{"formula": "reaction Mo((CH3)3CN)2(CH3NCH2)(N(CH3)2)* → Mo((CH3)3CN)2(N(CH3)2)* + CH3NCH2* on Mo(111)", "xc": "harmonic transition-state theory on rev-vdW-DF2", "remark": "this method missed its lab check on barriers; the barrier may be too low, as DFT didn't follow the whole path", "log10 of the forward rate constant in s⁻¹ (200 °C)": 10.7, "log10 of the forward rate constant in s⁻¹ (300 °C)": 11.0, "log10 of the forward rate constant in s⁻¹ (400 °C)": 11.2, "log10 of the backward rate constant in s⁻¹ (300 °C, per site at unit coverages)": -1.1}
{"formula": "cyclo[C(CH2CH3)(O)CHCHCHCH]* + O* → cyclo[C(CH2CH3)(O)CCHCHCH]* + OH* on Ru(10-15)", "xc": "harmonic transition-state theory on rev-vdW-DF2", "remark": "this method missed its lab check on barriers", "log10 of the forward rate constant in s⁻¹ (200 °C, per site at unit coverages)": -1.4, "log10 of the forward rate constant in s⁻¹ (300 °C, per site at unit coverages)": 1.1, "log10 of the forward rate constant in s⁻¹ (400 °C, per site at unit coverages)": 2.9, "log10 of the backward rate constant in s⁻¹ (300 °C, per site at unit coverages)": 2.7}